Calculated properties

[MEAM (force field)] Fe1 Mn1 Ni6 [P4/mmm], +1.5% (001) biaxial strain, out-of-plane dimension fixed: E(ε) − E(0) = 6.040 meV per atom, average in-plane stress (tensile positive) = 5.515 GPa